Calculated properties

Formula & Space group & System & Functional & Result \\
\hline
HfWCN & #156 & (11$\bar{2}$0) facet, 4.5-Å-thick slab & DFT-PBEsol & DOS within ~0.2 eV of E$_F$ 0.802 states/eV per atom \\
Zn3SeTe2 & I-4m2 & neutral Se vacancy, 30-atom cell & r2SCAN+rVV10 & calculated largest E$_g$ near the Fermi energy 1.913 eV; calculated gap between the highest occupied and lowest unoccupied levels 1.913 eV \\